First-principles data

At the DFT-LDA level, Ge4 Mo1 Ti1 [Pmn21] (remark: doubtful: it includes the strain energy of another functional's geometry) shows a mixing energy relative to TiGe2 and MoGe2 in the Pnma structure of 53.78 meV per atom.